DFT results

Task: estimate the r2SCAN+rVV10 result for orthorhombic Sn₄SiGe₃O₁₆ (#44) (remark: doubtful: the cell and its end members may not have kept one structure).
Answer: SnGeO₄–SnSiO₄ mixing energy (Immm endmembers as reference) 4.832 meV/atom